DFT results

An O atom (of a hydroxyl; neighbours Ga at 1.93 Å (which has 4 O), Zn at 2.18 Å (4 O); H at 0.975 Å; 0.98 Å from the defect) at interstitial H (charge +1; as a hydroxyl; nearest metals Ga at 2.4 Å, Zn at 2.5 Å, Zn at 2.7 Å, Zn at 2.7 Å and Zn at 3.2 Å) in amorphous InGaZnO4 of low density (4.75 g/cm³) was studied in LAK with a full core hole on r²SCAN geometries (remark: such values missed their lab check; a learned potential made the glass), where its shift of the onset of the O K-edge absorption (relative to the same atom without the defect) equals 1.55 eV and its shift of the centroid of the O K-edge absorption (relative to the same atom without the defect) equals 0.71 eV.